CO adsorbed on Al-terminated RuAl(100) precovered with 11.2 CO per nm² (1.07 nm² cell) was studied in RPBE//rev-vdW-DF2 (remark: the same calculation in rev-vdW-DF2 missed its lab check on clean surfaces), where its adsorption energy, with more negative values meaning stronger binding equals 0.02 eV.

BF₃ on an otherwise clean Pt(111) surface (non-dissociative adsorption, θ = 0.94 nm⁻²) was studied in r2SCAN+rVV10 (remark: this method missed its lab check), where its E_ad (negative values indicate attraction to the surface) equals -0.34 eV.